Computed values

AlN(0001), with NH2 on three in four of the top Al atoms and NH3 on the rest, carrying the product of N-H* + MoCl5 → N-MoCl4* + HCl, H2 adsorbed, 1.00 nm² cell
functional: transition-state theory on HSE06-D3(BJ)//r²SCAN+rVV10
remark: not checked against measurements; the polar slab has an unscreened field; the precursor's own reaction is doubtful
log10 of the rate constant for non-dissociative desorption in s⁻¹ at 250 °C: 12.8
log10 of the rate constant for non-dissociative desorption in s⁻¹ at 350 °C: 12.7
log10 of the rate constant for non-dissociative desorption in s⁻¹ at 450 °C: 12.6

amorphous SiO₂ with 4.1 OH/nm², reaction O-H* + HBpin → O-B(pin)* + H2 (HBpin = pinacolborane), cell footprint 1.45 nm², gas pressure set to 10 Pa
functional: transition-state theory on optB88-vdW//r²SCAN+rVV10
remark: r2SCAN+rVV10 missed its lab check on sticking probabilities; one patch of a glass that a learned potential made; the slab has a lower form
log10 of the site-normalized net reaction rate in s⁻¹ at 150 °C, with competing channels neglected: -4.7
log10 of the site-normalized net reaction rate in s⁻¹ at 250 °C, with competing channels neglected: -3.8
log10 of the site-normalized net reaction rate in s⁻¹ at 350 °C, with competing channels neglected: -3.5
log10 of the site-normalized net reaction rate in s⁻¹ at 450 °C, with competing channels neglected: -3.3

B₂CoMo₂ (space group Immm), grain-boundary-free, perfectly rough surfaces (p = 0), orientationally averaged
functional: PBEsol + a Boltzmann size-effect model
remark: not checked against measurements; its bulk resistivity comes from a calculation that missed its lab check
295 K resistivity of a 5 nm-thick film: 30.4 μΩ-cm
295 K resistivity of a 10 nm-thick film: 24.8 μΩ-cm
295 K resistivity of a 20 nm-thick film: 22.1 μΩ-cm
295 K resistivity of a 50 nm-thick film: 20.5 μΩ-cm

alpha-Al₂O₃ (space group R-3c), Se_O, uncharged defects, mean over crystal directions
functional: r²SCAN + T-matrix and Boltzmann transport
remark: this method missed its lab check
defect density required to reduce the lattice thermal conductivity by 10% at 300 K: 2.1e+19 cm^-3
defect density required to reduce the lattice thermal conductivity by 50% at 300 K: 3.5e+20 cm^-3

SiCH3 adsorbed on Si-terminated tetragonal MoSi2(112) precovered with 14.5 O per nm², 1.24 nm² cell
functional: rev-vdW-DF2
remark: the surface itself rearranges; the layer rearranges into a higher form than its reference, and a lower one may exist; the layer has a lower arrangement that the search missed; may include a further rebuilding of the surface
nearest-neighbor distance from adsorbate Si to surface Si: 2.38 Å
minimum adsorbate–surface Si–Mo distance: 2.63 Å
maximum C-H bond length within the adsorbate: 1.10 Å
d(C–Si) in the adsorbate: 1.92 Å

Nb (space group Im-3m), jump of one solute Sn atom into a neighboring Nb vacancy, 2.86 Å jump with fractional vector 0.5, 0.5, 0.5
functional: RPBE + a wind-force scattering model
remark: the same calculation in r2SCAN missed its lab check; its sign is often wrong in transition metals
wind effective charge–resistivity product K for current along the hop direction (negative if the atom is pushed with the electrons): 87 μΩ-cm

Ag_5/TiN(100) (clean surface), before reaction with the surface
functional: RPBE
remark: the same calculation in r2SCAN+rVV10 missed its lab check; a larger cell may hold a lower, longer shape
energy of the heaped or upright form less the flat-lying form: 0.06 eV

Co atom dissolved interstitially in amorphous Si₂N₂O, averaged over the lowest-energy site in each cell
functional: DD-PBE0 on r²SCAN geometries
remark: not checked against measurements; a learned potential made the glass; the guest binds to a flaw of the glass in some cells
ε(2+/+) − E_v: 2.08 eV